Within DFT (r2SCAN), monoclinic NiPdPtCr [P2/m] (remark: not the ground state) is found to have a mean distance from the Cr site to its 12 nearest neighbours of 2.702 Å.

monoclinic Ni₆Pt₂Fe₆CoCr [Cm] was studied in DFT (PBEsol) (remark: doubtful), where its mean distance from the Cr site to its 12 nearest neighbours equals 2.528 Å.